{"formula": "Li2AuBi", "sg": "F-43m", "xc": "GGA-PBE", "DOS near EF (about ±0.2 eV) [states/eV per atom]": 0.132}
{"formula": "IrNi3GeSi3", "sg": "R3", "case": "at 4.5 GPa", "xc": "GGA-PBEsol", "DOS near EF (about ±0.2 eV) [states/eV per atom]": 0.307}
{"formula": "TiPdNi2Si4", "sg": "Pm", "case": "-2% biaxial strain in the (001) plane", "xc": "DFT-LDA", "DOS near EF (about ±0.2 eV) [states/eV per atom]": 0.554, "elastic strain energy [meV/atom]": 5.424, "half-trace of the in-plane stress tensor (compression negative) [GPa]": -3.355}
{"formula": "CuRhO2", "sg": "R-3m", "case": "at 6 GPa", "xc": "MS2", "DOS near EF (about ±0.2 eV) [states/eV per atom]": 0.903}